compound & system & method & remark & result \\
\hline
hydroxylated HfO2 (monoclinic) (-111), 2.3 terminal + 2.3 bridging OH/nm^2 & reaction O-H* + Cu(hfac)(vtms) → O-Cu(vtms)* + Hhfac (first ligand exchange; vtms = vinyltrimethylsilane), slab model with a 1.31 nm² lateral cell & transition-state theory on r2SCAN+rVV10 & this method missed its lab check on barriers; a higher saddle may lie on the way; a lower path may exist; other bonds change too; the products lie above the transition state & log10[k(100 °C)/s⁻¹], starting from the adsorbed state -13.0; log10[k(200 °C)/s⁻¹], starting from the adsorbed state -7.4; log10[k(300 °C)/s⁻¹], starting from the adsorbed state -3.7; log10[k(400 °C)/s⁻¹], starting from the adsorbed state -1.2 \\
zinc-blende boron nitride & Fe_{B}, charge -1, spin 2, about D2d symmetry, nucleus: N with 4 B at 1.54 to 1.57 Å, 3.98 Å from the atom with the most spin, mean of 4 alike & DFT-HSE06 & - & ¹⁴N Fermi contact hyperfine constant 1.01 MHz; ¹⁴N anisotropic hyperfine constant b (A∥ = a + 2b) 0.18 MHz; CQ(¹⁴N) -0.47 MHz; EFG asymmetry (Vxx − Vyy)/Vzz 0.02; spin density integrated over the atom's Voronoi cell 0.008 electrons; s-orbital spin population in the atom's PAW sphere 0.001 electrons \\
reaction H2O* + Cl* → HCl* + OH* on Ir(111) precovered with 7.8 Cl per nm² & slab area 1.03 × 10⁻¹⁴ cm² per cell & harmonic transition-state theory on rev-vdW-DF2 & this method missed its lab check on clean surfaces' barriers; the layer rearranges into a higher form than its reference, and a lower one may exist; the barrier may be too high, as the path starts above the reactants' lowest state; the search may have missed a lower arrangement of the layer & log10 of the forward rate constant in s⁻¹ at 200 °C, per site at unit coverages 1.7; log10 of the forward rate constant in s⁻¹ at 300 °C, per site at unit coverages 3.8; log10 of the forward rate constant in s⁻¹ at 400 °C, per site at unit coverages 5.3; log10(k_rev/s⁻¹) at 300 °C, per site at unit coverages 11.2 \\
amorphous oxide of Ga and Zn in the atomic ratio 2:1 & Ga atom (bonded to 4 O; 3.07 Å from the defect) at interstitial H (charge -1; as a hydroxyl; nearest metals Ga at 2.4 Å, Ga at 2.4 Å, Ga at 2.7 Å, Zn at 2.8 Å and Ga at 3.1 Å) & HSE06 on r2SCAN geometries & such values missed their lab check; a learned potential made the glass; metals trap two of the electrons; includes a lasting rearrangement of the glass & quadrupole interaction constant C_Q of the ⁷¹Ga nucleus -7.5 MHz \\
bare monoclinic ZrO2(001) & etch step PF3(g) → F (on 2 Zr) + PF2 (on 1 O and 1 Zr), with the surface's Zr-O parted (PF3 breaking its P-F bond), 1.07 nm² cell & RPBE//r2SCAN+rVV10 & not checked against measurements; the surface is metastable, as it has a lower form & intrinsic barrier from the adsorbed state 0.16 eV; relative energy of the transition state, with the separated reactants as zero 0.33 eV; reverse barrier 2.18 eV; Ea,overall (largest rise from any state to a later one) 0.33 eV \\
H diffusion along the coincidence interface of Ru(0001) with β-Si3N4(0001) & matched at 25:3 surface cells, rotated by 30°, Si3N4 strained by 2.6% and 2.6% & DFT-r2SCAN & this method missed its lab check; an idealized interface & segregation energy from the Ru lattice interior, most stable bulk site as reference (negative = stable segregation) -0.71 eV \\
sapphire (alumina) & Au_{i}, charge 0, spin 1/2, about C1 symmetry, nucleus: Al with 5 O at 1.77 to 2.10 Å, 2.41 Å from the atom with the most spin & DD-PBE0 on HSE06 geometries & this charge is never the stable one & quadrupole coupling constant CQ(²⁷Al) -6.85 MHz; spin density integrated over the atom's Voronoi cell 0.045 electrons \\
atomic H adsorbed on Al/Rh-terminated RhAl(110) precovered with 3.0 N(CH3)2 per nm² & slab area 1.01 × 10⁻¹⁴ cm² per cell & r2SCAN+rVV10//rev-vdW-DF2 & the same calculation in rev-vdW-DF2 missed its lab check on clean surfaces & formation energy relative to H2(g) -0.60 eV; change in adsorption energy relative to the clean surface (positive = weaker binding) 0.00 eV \\
amorphous oxide of Ga and Zn in the atomic ratio 1:2 & O atom (neighbours Ga at 1.88 Å (which has 4 O), Zn at 2.01 Å (3 O), Zn at 2.06 Å (4 O), Zn at 2.10 Å (4 O); 2.31 Å from the defect) at an O vacancy holding one H (charge 0; as H on metal; the missing O was bonded to 2 Ga and 1 Zn; nearest metals Zn at 1.6 Å, Ga at 2.0 Å, Ga at 2.6 Å, Ga at 3.2 Å and Zn at 3.2 Å) & HSE06 on r2SCAN geometries & a learned potential made the glass; it may ionize in a larger cell; this form is never the stable one in HSE06 & s-orbital spin population in the atom's PAW sphere 0.008 electrons; atomic p spin population (PAW sphere) 0.066 electrons \\
gaseous MoCl4(NEtMe) & name: tetrachloro(ethylmethylamido)molybdenum & G0W0@ωB97X-D3(BJ)//ωB97X-D3(BJ) & not checked against measurements & ionisation energy of occupied level 7, counted from the highest, degenerate levels grouped 11.8 eV; ionisation energy of occupied level 8, counted from the highest, degenerate levels grouped 12.0 eV; ionisation energy of occupied level 9, counted from the highest, degenerate levels grouped 12.8 eV; ionisation energy of occupied level 10, counted from the highest, degenerate levels grouped 13.1 eV; ionisation energy of occupied level 11, counted from the highest, degenerate levels grouped 13.3 eV; ionisation energy of occupied level 12, counted from the highest, degenerate levels grouped 13.6 eV \\
gas-phase dissociation Mg(EtCp)(OH) → Mg(EtCp) + OH & - & r2SCAN-D4//ωB97X-D3(BJ) & not checked against measurements & bond strength (BDE, 0 K) 4.50 eV \\
clean Si0.5Ge0.5(100) with the p(2×2) buckled-dimer reconstruction & recoil ejection of Si from the surface, 0 K, 1.22 nm² cell, Si kicked outward along the normal, 2 Si-Si and 1 Si-Ge bonds to the surface, 0.94 Å below the topmost atom & r2SCAN+rVV10 on r2SCAN geometries & not checked against measurements & unrelaxed removal energy of neutral Si (all atoms fixed) 6.43 eV \\
the gas-phase ligand exchange TaHI4 + SiH4 → TaH2I3 + SiH3I & - & transition-state theory with Eckart tunneling on ωB97M-V//ωB97X-D3(BJ) & not checked against measurements & log10 per-collision reaction probability (HPL, 100 °C) -15.6; log10 per-collision reaction probability (HPL, 200 °C) -13.2; log10 per-collision reaction probability (HPL, 300 °C) -11.6; log10 per-collision reaction probability (HPL, 400 °C) -10.5 \\
silicon-I & nearest-neighbor Ni_{i}–S_{Si} pair, charge +1, spin 1/2, about C1 symmetry, nucleus: Si with 4 Si at 2.35 to 2.36 Å, 4.64 Å from the atom with the most spin & DD-PBE0 on HSE06 geometries & - & spin density integrated over the atom's Voronoi cell 0.024 electrons \\
amorphous In-Ga-Zn oxide (In:Ga:Zn = 1:4:1) & Ga atom (neighbours O at 1.84, 1.87 and 1.93 Å; H at 1.58 Å; nearest metal In at 3.05 Å; 1.58 Å from the defect) at an O vacancy holding one H (charge +1; as H on metal; the missing O was bonded to 1 In, 2 Ga and 1 Zn; nearest metals Ga at 1.8 Å, In at 2.3 Å, Ga at 2.8 Å, Zn at 2.9 Å and Zn at 3.2 Å) & DFT-r2SCAN & not checked against measurements; a learned potential made the glass; without the cell's charged background, about 0.2 eV higher per unit of positive charge; with the core hole its sign may differ & initial-state ΔBE(Ga 1s) vs. the Ga mean in the defect-free film 0.68 eV; initial-state Ga 1s core-level binding energy shift relative to the same atom in the defect-free structure 0.50 eV \\
an extra Cd atom in porous organosilicate glass (SiCOH) with two methyl groups to three Si & charge +2, Fermi level at mid-gap, mean over cells' lowest sites & DD-PBE0 on r2SCAN geometries & not checked against measurements; the glass is a bond-switching model & formation energy with μ_Cd set to the energy of an isolated Cd atom 1.18 eV \\